Simulation summary

[GGA-PBEsol] rocksalt InP: clean-limit coherence length = 73 nm, electron–phonon coupling constant times mean square phonon energy = 303 meV², Fermi-surface variation of the superconducting energy gap Δ = 66 %, clean-limit London penetration depth = 40 nm, ω_log = 16.4 meV
[GGA-PBEsol] tetragonal LaTh₂ (P4/nmm, tetragonal): clean-limit coherence length = 161 nm, electron–phonon coupling constant times mean square phonon energy = 57 meV², Fermi-surface variation of the superconducting energy gap Δ = 23 %, clean-limit London penetration depth = 51 nm, ω_log = 8.3 meV
[GGA-PBEsol] TcBe2 (P63/mmc): clean-limit coherence length = 349 nm, electron–phonon coupling constant times mean square phonon energy = 615 meV², Fermi-surface variation of the superconducting energy gap Δ = 26 %, clean-limit London penetration depth = 47 nm, ω_log = 29.2 meV
[GGA-PBEsol] AuBe (P213): clean-limit coherence length = 167 nm, electron–phonon coupling constant times mean square phonon energy = 610 meV², Fermi-surface variation of the superconducting energy gap Δ = 41 %, clean-limit London penetration depth = 50 nm, ω_log = 21.7 meV
[GGA-PBEsol] tetragonal LaIrAs (I4₁md, tetragonal): clean-limit coherence length = 58 nm, electron–phonon coupling constant times mean square phonon energy = 114 meV², Fermi-surface variation of the superconducting energy gap Δ = 39 %, clean-limit London penetration depth = 91 nm, ω_log = 8.7 meV
[GGA-PBEsol] tetragonal Ba₂Hg (I4/mmm, tetragonal): clean-limit coherence length = 1568 nm, electron–phonon coupling constant times mean square phonon energy = 22 meV², clean-limit London penetration depth = 65 nm, ω_log = 6.1 meV, clean-limit depairing current density = 2 MA/cm²
[GGA-PBEsol] orthorhombic Pd₄BiAs₃ (Imm2, orthorhombic): clean-limit coherence length = 819 nm, electron–phonon coupling constant times mean square phonon energy = 81 meV², clean-limit London penetration depth = 63 nm, ω_log = 10.4 meV
[GGA-PBEsol] cubic BiPdS (P2₁3, cubic): clean-limit coherence length = 1252 nm, electron–phonon coupling constant times mean square phonon energy = 160 meV², clean-limit London penetration depth = 87 nm, ω_log = 14.4 meV
[GGA-PBEsol] Zr4RhCu (P4/nbm): clean-limit coherence length = 155 nm, electron–phonon coupling constant times mean square phonon energy = 132 meV², Fermi-surface variation of the superconducting energy gap Δ = 44 %, clean-limit London penetration depth = 86 nm, ω_log = 13.7 meV